Calculated properties

a-Te37Se22Si21Sb20
functional: DFT (r2SCAN)
remark: a learned potential made the glass
static relative permittivity ε_r: 13.7

a-S50Sb33Ge17
functional: r2SCAN with HSE06's shift
remark: a learned potential made the glass
refractive index at 1550 nm: 3.213

a-Nb2O5-Ta2O5-TiO2 (26.9 mol% Ta2O5 and 14.8 mol% TiO2, balance Nb2O5)
functional: DFT (r2SCAN)
remark: a learned potential made the glass
static relative permittivity ε_r: 24.5

a-ZnO-SiO2-In2O3-MgO (20.9 mol% SiO2, 18.7 mol% MgO and 9.9 mol% In2O3, balance ZnO)
functional: r2SCAN+rVV10
remark: a learned potential made the glass
density ρ: 4.779 g/cm^3
tensile modulus: 95.7 GPa
average number of nearest neighbors per cation: 4.52
average distance between bonded atoms: 1.974 Å
formation energy: -2.16 eV/atom

a-Al2O3-TiO2 (29.1 mol% TiO2, balance Al2O3)
functional: r2SCAN with HSE06's shift
remark: a learned potential made the glass
theoretical E_Tauc: 4.39 eV
refractive index at 633 nm: 1.815

amorphous Hf79Al21 oxynitride with 7% N
functional: DFT (r2SCAN)
remark: a learned potential made the glass
static relative permittivity ε_r: 18.2

a-Te63Sb16Ge14Se7
functional: r2SCAN+rVV10
remark: a learned potential made the glass
density ρ: 5.550 g/cm^3
tensile modulus: 19.5 GPa
CN_avg: 2.59
average distance between bonded atoms: 2.753 Å
formation energy: 0.0186 eV/atom

a-HfO2-SiO2-Nb2O5-Ta2O5 (33.5 mol% SiO2, 8.9 mol% Nb2O5 and 2.8 mol% Ta2O5, balance HfO2)
functional: DFT (r2SCAN)
remark: a learned potential made the glass
static relative permittivity ε_r: 14.2

amorphous Zn54Ga46 oxide
functional: DFT (r2SCAN)
remark: a learned potential made the glass
static relative permittivity ε_r: 11.5

amorphous Si33Te49Se18
functional: r2SCAN with HSE06's shift
remark: a learned potential made the glass; this method failed a lab check: Tauc gap, between like materials
theoretical E_Tauc: 1.35 eV

amorphous Nb58La18Ge13Ga11 oxide
functional: r2SCAN+rVV10
remark: a learned potential made the glass
density ρ: 4.666 g/cm^3
tensile modulus: 69.1 GPa
average number of nearest neighbors per cation: 5.59
average distance between bonded atoms: 2.072 Å
formation energy: -2.81 eV/atom

amorphous Y53Lu27Hf20 oxide
functional: DFT (r2SCAN)
remark: a learned potential made the glass
static relative permittivity ε_r: 18.4

a-HfO2-ZrO2-BaO (29 mol% ZrO2 and 25 mol% BaO, balance HfO2)
functional: r2SCAN with HSE06's shift
remark: a learned potential made the glass
theoretical E_Tauc: 5.38 eV
refractive index at 633 nm: 1.980

amorphous Si57H43 at 2.019 g/cm³
functional: r2SCAN with HSE06's shift
remark: a learned potential made the glass; this method failed a lab check: refractive index
refractive index at 633 nm: 3.258

amorphous B2O3-doped SiO2 (10.5 mol% B2O3)
functional: r2SCAN+rVV10
remark: a learned potential made the glass
density ρ: 2.074 g/cm^3
tensile modulus: 54.6 GPa
average number of nearest neighbors per cation: 3.81
average distance between bonded atoms: 1.583 Å
formation energy: -2.89 eV/atom

a-Si0.65Y0.35O0.66N0.78
functional: DFT (r2SCAN)
remark: a learned potential made the glass
static relative permittivity ε_r: 12.4

amorphous Si12Se46S42
functional: r2SCAN+rVV10
remark: a learned potential made the glass
density ρ: 3.007 g/cm^3
tensile modulus: 10.1 GPa
CN_avg: 2.24
average distance between bonded atoms: 2.218 Å
formation energy: -0.130 eV/atom

a-Se43Ge38Si19
functional: r2SCAN+D3
remark: a learned potential made the glass
formation energy: -0.102 eV/atom

a-Si0.92Mg0.08O0.68N0.83
functional: r2SCAN with HSE06's shift
remark: a learned potential made the glass
theoretical E_Tauc: 5.05 eV
refractive index at 633 nm: 1.831

a-Al2O3-HfO2 (49.6 mol% HfO2, balance Al2O3)
functional: r2SCAN+rVV10
remark: a learned potential made the glass
density ρ: 5.678 g/cm^3
tensile modulus: 157 GPa
average number of nearest neighbors per cation: 5.20
average distance between bonded atoms: 1.930 Å
formation energy: -3.40 eV/atom

a-Ge48Se40Te12
functional: r2SCAN+rVV10
remark: a learned potential made the glass
density ρ: 4.893 g/cm^3
tensile modulus: 27.4 GPa
CN_avg: 2.97
average distance between bonded atoms: 2.541 Å
formation energy: -0.0862 eV/atom

amorphous W73Ni27 alloy
functional: DFT (r2SCAN)
remark: a learned potential made the glass
density ρ: 16.90 g/cm^3
CN_avg: 12.6
average distance between bonded atoms: 2.772 Å
formation energy: 0.295 eV/atom

amorphous Si78Zr22 oxynitride with 55% N
functional: DFT (r2SCAN)
remark: a learned potential made the glass
static relative permittivity ε_r: 9.39

a-Si0.72Y0.28O0.78N0.72
functional: r2SCAN with HSE06's shift
remark: a learned potential made the glass
theoretical E_Tauc: 4.63 eV
refractive index at 633 nm: 1.915

amorphous MgO/La2O3-doped HfO2 (10.4 mol% MgO and 4.2 mol% La2O3)
functional: r2SCAN+rVV10
remark: a learned potential made the glass
density ρ: 8.945 g/cm^3
tensile modulus: 147 GPa
average number of nearest neighbors per cation: 6.38
average distance between bonded atoms: 2.137 Å
formation energy: -3.70 eV/atom

a-Hf0.58La0.28Al0.14O1.53N0.17
functional: r2SCAN with HSE06's shift
remark: a learned potential made the glass
theoretical E_Tauc: 4.50 eV
refractive index at 633 nm: 2.073

a-Si0.61N0.39 (density 2.836 g/cm³)
functional: r2SCAN+rVV10
remark: a learned potential made the glass
tensile modulus: 188 GPa
CN_avg: 3.61
average distance between bonded atoms: 1.954 Å
formation energy: -0.570 eV/atom
scalar pressure: 2.3 GPa

amorphous Co50Fe38Nb12 alloy
functional: DFT (r2SCAN)
remark: a learned potential made the glass
density ρ: 8.399 g/cm^3
CN_avg: 12.7
average distance between bonded atoms: 2.597 Å
formation energy: 0.0806 eV/atom

a-Al2O3-CaO-P2O5 (40 mol% CaO and 18.4 mol% P2O5, balance Al2O3)
functional: r2SCAN+rVV10
remark: a learned potential made the glass
density ρ: 2.902 g/cm^3
tensile modulus: 90.1 GPa
average number of nearest neighbors per cation: 4.84
average distance between bonded atoms: 1.945 Å
formation energy: -3.10 eV/atom

a-In2O3-SnO2-ZrO2 (32.5 mol% In2O3 and 15.9 mol% ZrO2, balance SnO2)
functional: r2SCAN with HSE06's shift
remark: a learned potential made the glass
refractive index at 633 nm: 2.108

a-In0.4Ga0.36Zn0.24O1.38
functional: DFT (r2SCAN)
remark: a learned potential made the glass
static relative permittivity ε_r: 12.9

a-Si0.73Al0.27O0.52N0.89
functional: DFT (r2SCAN)
remark: a learned potential made the glass
static relative permittivity ε_r: 7.84